Computed values

Cu2F8Mg [No. 97] by r²SCAN → theoretical band gap 1.29 eV
Hg2S2SnTe [No. 139], at 3 GPa by r²SCAN → theoretical band gap 0.00 eV
Ni2Pd4Cu3Sn3 [P3m1], on the lattice of Ni2Ag4Cu3Sn3 by GGA-PBEsol → theoretical band gap 0.00 eV
Al2O6PbZr [No. 155] by GW (G0W0 from r2SCAN) → theoretical band gap 3.98 eV
CdSeSnTe [No. 160] by r²SCAN → theoretical band gap 0.00 eV
Cs4Au2AsP [Amm2], -2.4% uniaxial strain along [100], other dimensions held by M06 → theoretical band gap 2.05 eV
Ag4AuCuNb2Te8 [No. 119], at 3 GPa by HSE → theoretical band gap 1.60 eV
Cu2ZnSiS2Se2 [Fmm2], at 4 GPa by DFT-LDA → theoretical band gap 1.10 eV